Calculated properties

At the r2SCAN+U level, Ba(VO)2(AsO4)2 (space group P21/c) shows an atomic volume of 13.9 Å³ per atom. At the r2SCAN level, monoclinic ordered ZnSiAs1.5P0.5 (space group C2, No. 5) shows an ion-clamped dielectric constant (r²SCAN) of 10.58. According to a hydrogen-like model (on r2SCAN's band mass), Ga on the Cd site in tetragonal Cd2OTe (space group I-42d, No. 122) (remark: a hydrogen-like estimate) has a deepest defect transition level measured from the nearer of the VBM and CBM (HSE06) of 0.00 eV and an ionisation energy of the Ga donor (E_CBM − E_D) from HSE06 of 0.00 eV. According to r2SCAN, tetragonal Ru2Be2Ga (space group I4/mmm, No. 139) has a ρ_calc of 8.46 g/cc, an E_compound − E_competing phases of 224 meV per atom, a cohesive energy per atom of 4.83 eV atom⁻¹ and a D(E_F) of 0.57 per eV per atom.